The (111) surface of SnHgCu2Te2Se2 (C2) was studied in r2SCAN, where its surface energy equals 0.34 J/m2.